Within HSE06 on r²SCAN geometries, a Zn atom (neighbours O at 1.89 and 1.95 Å; nearest metal Ga at 3.13 Å; 1.92 Å from the defect) with the most spin in its sphere at an O vacancy (charge +1; the missing O was bonded to 2 In and 1 Zn; nearest metals Zn at 1.9 Å, In at 2.3 Å, In at 2.5 Å, Ga at 3.1 Å and Ga at 3.8 Å) in amorphous InGaZnO4 of low density (5.24 g/cm³) (remark: a learned potential made the glass; this form is never the stable one in HSE06) is found to have an integrated s spin density within the atom's PAW sphere of 0.123 electrons, a p-electron spin moment of the atom within its PAW sphere of 0.062 electrons and a d-orbital spin population in the atom's PAW sphere of -0.001 electrons.